Simulation summary

rev-vdW-DF2 run on (101) surface of α-cristobalite SiO2 with 4.9 Q³ silanols/nm², band of the C-O stretch of O bonded to C and Hf (mixed with the Hf-O stretch of O bonded to C and Hf; one mode per cell) at the reacting site after the step O-HfCl3* + tBuOH → O-HfCl2(OtBu)* + HCl (earlier: HfCl4 binds at O-H and loses Cl as HCl), lateral cell size 1.6 nm² (remark: such values missed their lab check in r2SCAN+rVV10; the product may have lower forms) finished: harmonic frequency = 914 cm-1
r²SCAN+rVV10 run on Na adatom on single-layer 1T-PtSe2 (remark: this method missed its lab check on metal adatoms; may depend on the cell and k-mesh) finished: ΔE_ads from the free atom (negative = exothermic) = -1.778 eV
HISS run on S-substituted N dangling bond (three Ga back-bonds) near the Si3N4/polar GaN interface, in the GaN, 1.0 Å away from interface 2 with Si3N4, nitrogen face (000-1) (remark: one site in one model; shallow levels aren't counted; the carrier is trapped on other atoms nearby) finished: stable defect charge at E_F − E_V = 0, with E_V that of GaN = 2 e, stable charge state at the CBM of GaN = 0.00 e
r2SCAN run on BaZrO3 (Pm-3m, No. 221), cubic perovskite, uniaxial tensile stress along [100], all other stress components zero finished: lowest vibrational frequency of a small supercell strained 2.5% in tension (rigid translations removed, imaginary shown as negative) = 1.35 THz
r²SCAN on HSE06 geometries run on ZrSiO4 (I41/amd, No. 141), nitrogen-for-oxygen substitution neighboring a fluorine-for-oxygen substitution (N_O–F_O), charge -1, spin 1/2, about Cs symmetry, nucleus: O with 1 Si at 1.61 Å and 2 Zr at 2.19 to 2.21 Å, 2.21 Å from the atom with the most spin, mean of 2 alike (remark: this charge is never the stable one) finished: local spin population from Voronoi analysis = 0.034 electrons
r²SCAN+rVV10 run on hydroxylated m-HfO2(-111) with 2.3 terminal and 2.3 bridging OH groups per nm², band of the skeletal bend at CH bonded to two C and Hf (the lower in wavenumber of 2 such; 4 modes per cell) at the reacting site after the step O-H* + HfCp2Cl2 → O-Hf(C5H5)2Cl* + HCl, lateral cell size 1.3 nm² (remark: not checked against measurements; the product may have lower forms) finished: IR intensity per cell with the field normal to the surface = 3.0 km/mol
PBEsol on r²SCAN+rVV10 geometries run on shorted capacitor of tetragonal (P42/nmc) Hf0.5Zr0.5O2 (100) between RuAl(110) electrodes, 8 cation planes thick, ordered alloy, clamped to the polar phase's lattice, pseudocubic indices, fourfold axis in the plane along the polar phase's long axis, CsCl-type RuAl strained to fit the film, abrupt single-domain model (remark: not checked against measurements) finished: energy relative to the same capacitor with the film in the polar phase = 56 meV per formula unit, ΔE_interfaces+field relative to the polar capacitor = -0.04 J/m²
ωB97X-D3(BJ) run on gas-phase formation of Ta(SiCl3)I4 and HI from TaI5 and SiHCl3 by silylation finished: singlet TS entropy relative to isolated reactants (T = 298 K, p = 1 bar) = -186.9 J/(mol K), zero-point energy correction to the activation enthalpy from separated reactants (singlet pathway) = -4.7 kJ/mol
ωB97M-V/C-PCM//B3LYP-D4 run on aqueous cleavage of the Ti-N bond of Ti(NH2)3-NHTi(NH2)3 (a cluster model of a nitrogen-rich nitride of Ti) by HF2⁻, 3 addl. explicit H2O, 1 M etchant, alt. path (not lowest found), ligand association at the metal first (remark: this method missed its lab check; the metal has fewer neighbors than in many solids, so may react far more easily than its film; the metal may hold too few waters; ωB97M-V's barriers on metals are below measured ones; forms with a further bridge, which can be much lower, were left out) finished: overall free-energy barrier ΔG‡ (25 °C, largest climb from the reactants or any earlier minimum) = 62.1 kJ/mol
PBEsol on HSE06 geometries run on wurtzite GaN (P63mc, No. 186), manganese-for-gallium substitution (Mn_Ga), charge +1, spin 3/2, about Cs symmetry, nucleus: N with 1 Mn at 1.88 Å and 3 Ga at 2.00 to 2.01 Å, 1.88 Å from the atom with the most spin finished: a_iso(¹⁴N) = -2.02 MHz, ¹⁴N dipolar HFCC A_dip (A∥ = A_iso + 2A_dip) = -1.33 MHz, C_Q(¹⁴N) = 0.85 MHz, local spin population from Voronoi analysis = 0.000 electrons
PBEsol ΔSCF on HSE06 geometries run on amorphous SiO2 on amorphous InGaZnO4, Zn atom (bonded to 4 O at 1.94 to 2.22 Å and 1 Cl at 2.43 Å; bonded to the added Cl; 0.2 Å into the amorphous InGaZnO4 from the interface) at an O vacancy with added Cl (charge +1; 2.5 Å into the amorphous InGaZnO4 from the interface) in a stack (remark: atoms' shifts narrowly missed their lab check; one small model of the interface; includes a wider rearrangement of the stack) finished: Zn 2p binding energy shift with respect to the same atom without the defect = 0.62 eV, contribution of initial-state effects to the zinc 2p XPS shift compared with the same atom without the defect = 0.66 eV, screening part of the defect-induced Zn 2p core-level shift (same atom, with vs. without the defect) = -0.04 eV
HSE06 on r²SCAN geometries run on amorphous oxide of Ga and Zn in the atomic ratio 1:2, O atom (neighbours Ga at 1.81 Å (which has 4 O), Zn at 1.91 Å (3 O), Zn at 1.93 Å (4 O); 3.91 Å from the defect) at an O vacancy holding one H (charge 0; as H on metal; the missing O was bonded to 1 Ga and 3 Zn; nearest metals Ga at 2.0 Å, Zn at 2.0 Å, Zn at 2.3 Å, Zn at 2.4 Å and Ga at 3.6 Å) (remark: a learned potential made the glass; this form is never the stable one in HSE06) finished: atomic s spin population ρ_s in the PAW sphere = 0.004 electrons, p-orbital spin population in the atom's PAW sphere = 0.033 electrons
r²SCAN+rVV10 with HSE06 band edges run on ordered Ga0.5Al0.5Sb (P-4m2, No. 115), manganese interstitial (Mn_i), ordered alloy (remark: a lower state may be missing; such peaks were too low in GaN) finished: vertical emission energy for radiative electron capture by the +2 state = 0.50 eV
PBEsol run on Al3Sc (Pm-3m), randomly placed Zr atoms on Sc sites, 2.9 per 100 lattice sites, or 12% of the Sc sites finished: RMS atomic displacement from lattice sites = 0.01 angstrom, maximum principal strain across cells, referenced to the volume-matched perfect crystal, with an uncertainty of up to 2 percentage points = 0.1 %
DD-PBE0 on HSE06 geometries run on monoclinic ZrO2, titanium-for-zirconium substitution neighboring a nitrogen-for-oxygen substitution (Ti_Zr–N_O), charge 0, spin 1/2, on the O site with 3 Zr at a mean 2.09 Å, about C1 symmetry, nucleus: Zr with 6 O at 2.03 to 2.28 Å and 1 N at 2.24 Å, 2.24 Å from the atom with the most spin (remark: this charge is never the stable one) finished: local spin population from Voronoi analysis = -0.007 electrons
r²SCAN on HSE06 geometries run on wurtzite AlN (P63mc, No. 186), nitrogen-site vacancy neighboring a germanium-for-aluminum substitution (V_N–Ge_Al), charge -1, spin 1/2, about Cs symmetry, nucleus: N with 4 Al at 1.89 to 1.98 Å, 1.98 Å from the atom with the most spin, mean of 2 alike (remark: this charge is never the stable one) finished: C_Q(¹⁴N) = 0.46 MHz, local spin population from Voronoi analysis = 0.036 electrons
LDA run on polar Pca2₁ phase of Hf0.5Zr0.5O2 with 6.25 cat.% Ca and compensating vacancies on 3.12% of O sites, film orientation (111), biaxial strain 0%, one Hf15Zr15Ca2O62 SQS, switching path: uniform, via tetragonal (remark: not checked against measurements; the tetragonal structure is distorted) finished: energy barrier to polarisation reversal, ΔE_b = 40.9 meV per formula unit, energy difference between the reversed and initial states at fixed dopant positions = 37.2 meV per formula unit, half the switched polarization along c = 45.6 μC/cm2
r2SCAN run on interstitial H in amorphous SnO2 (remark: a learned potential made the glass; the activation energy is too high, to judge by measurements on In-Ga-Zn oxides) finished: σ_Em,LR over samples, from the deepest site, q = +1 = 0.16 eV
dielectric-dependent r²SCAN hybrid on r²SCAN geometries run on SiC (P63mc, No. 186), Si-site Be impurity at the basal 90° Shockley partial dislocation with C core, 4H polytype, Burgers vector 1/3⟨1-100⟩, line along ⟨11-20⟩, glide plane (0001), core structure: glide set, with the double-period reconstruction, one defect per 12.3 Å of line (remark: the same calculation in r2SCAN missed its lab check in Si) finished: E_b to the dislocation (E_b > 0 attractive), E_F at midgap, q_core = -1, q_bulk = -2 = 0.65 eV
transition-state theory with Eckart tunneling on PW6B95-D3(BJ)//ωB97X-D3(BJ) run on the gas-phase ligand exchange V(N(CH3)2)4 + AlH3 → VH(N(CH3)2)3 + AlH2(N(CH3)2) (remark: not checked against measurements; overstated, as the saddle lies below the reactants; the pair may be trapped as a complex) finished: log10(k_∞/cm³ molecule⁻¹ s⁻¹) at 100 °C = -10.5, log10(k_∞/cm³ molecule⁻¹ s⁻¹) at 200 °C = -10.9, log10(k_∞/cm³ molecule⁻¹ s⁻¹) at 300 °C = -11.2, log10(k_∞/cm³ molecule⁻¹ s⁻¹) at 400 °C = -11.3
binary-encounter-Bethe (BEB) theory on G0W0 levels//ωB97X-D3(BJ) run on gaseous TiCl3(OCH2CF3), name: trichloro(2,2,2-trifluoroethoxo)titanium (remark: not checked against measurements) finished: ionization rate constant K_iz for Maxwellian electrons at T_e = 2 eV = 2.5e-16 m³/s, ionization rate constant K_iz for Maxwellian electrons at T_e = 3 eV = 2.8e-15 m³/s, ionization rate constant K_iz for Maxwellian electrons at T_e = 5 eV = 2.2e-14 m³/s, ionization rate constant K_iz for Maxwellian electrons at T_e = 10 eV = 1.3e-13 m³/s
r²SCAN+rVV10 run on hydroxyl-terminated beta-Ga2O3 (010) surface carrying 5.8 OH/nm² at terminal sites and 5.8 OH/nm² at bridging sites, C atom (in C4H10GaO; bonded to 2 H, O and C) of the adsorbed product of the step O-GaEt2* + N2O → O-GaEt(OEt)* + N2 (earlier: GaEt3 binds at O-H and loses Et as C2H6), coverage = 0.73/nm2 (remark: the product may have lower forms) finished: C–H bond length = 1.09 angstrom, C–O bond length = 1.45 angstrom, internuclear distance of the carbon-carbon bond = 1.51 angstrom, z coordinate relative to the highest non-hydrogen atom of the slab without adsorbate = 0.9 angstrom
transition-state theory on r²SCAN+rVV10 run on Sb adatom at a close-packed W(110) step (remark: this method missed its lab check on barriers; the slab's magnetism may be an artefact) finished: per-path rate constant for interlayer hopping down the step at 25 °C = 0.027 s⁻¹, per-path rate constant for interlayer hopping down the step at 100 °C = 16 s⁻¹, per-path rate constant for interlayer hopping down the step at 250 °C = 24000 s⁻¹, per-path rate constant for interlayer hopping down the step at 400 °C = 1.3e+06 s⁻¹
PBEsol run on C in an interstitial site at the commensurate WSi2(110)/TiN(111) interface, WSi2 in its tetragonal form and TiN with N termination, areal solute density 1/0.71 nm⁻², commensurate 4:9 surface cells, θ = 0.2°, ε(TiN) = 1.2%, 0.4% (remark: the same calculation in r2SCAN missed its lab check; an idealized interface, with no sites tried inside the TiN; the fracture surfaces are metastable) finished: Rice-Wang change in work of separation per solute atom, solute on the WSi2 fracture surface (negative if embrittling) = -0.73 eV